Crystal & System & Theory & Remark & Result \\
\hline
a-SiO$_{2}$ with OH:Si = 1:6 (Si$_{36}$O$_{75}$H$_{6}$ cell) & reaction Si-O + CH3OH → Si-OCH3 + H-O of one molecule with one Si-O bond, molecule alongside, prior to cleavage of one 1.63 Å bond chosen for its low-lying saddle point, between the attacked Si (bonded to 4 O) and the leaving O (bonded to 2 Si, angle at O 138°) & r2SCAN+rVV10 & the glass is a bond-switching model & Bader charge of the attacked Si 3.26 e; Bader charge of the leaving O -1.63 e; Bader charge of the molecule's O -1.19 e; Bader charge of the transferred H 0.62 e \\
Ti diffusion along the symmetrical [1$\bar{1}$0] tilt boundary (Σ = 3, (111) boundary plane) in face-centred cubic Rh & - & DFT-PBEsol & the same calculation in r2SCAN missed its lab check & migration barrier of the pair of substitutional Ti and a vacancy on Rh sites (along [1-10]) 1.92 eV; migration barrier of the pair of substitutional Ti and a vacancy on Rh sites (along [11-2]) 1.92 eV \\
Ga$_{2}$O$_{3}$ with an amorphous structure & O atom (bonded to 3 Ga; 3.44 Å from the defect) at an O vacancy (charge 0; the missing O was bonded to 3 Ga; nearest metals Ga at 1.6 Å, Ga at 1.7 Å, Ga at 1.8 Å, Ga at 3.2 Å and Ga at 3.4 Å) & HSE06 on r2SCAN geometries & such values missed their lab check; a learned potential made the glass & quadrupole coupling C_Q of ¹⁷O 4.94 MHz \\
MgO & Hg$_{\mathrm{Mg}}$ center, charge -1, spin 1/2, about Oh symmetry, nucleus: Mg with 6 O at 2.10 to 2.11 Å, 5.15 Å from the atom with the most spin, mean of 24 alike & DFT-HSE06 & the isotropic part lacks core polarization & principal ²⁵Mg hyperfine value (smallest in size) -0.47 MHz; principal ²⁵Mg hyperfine value (middle in size) -0.48 MHz; principal ²⁵Mg hyperfine value (largest in size) -0.57 MHz \\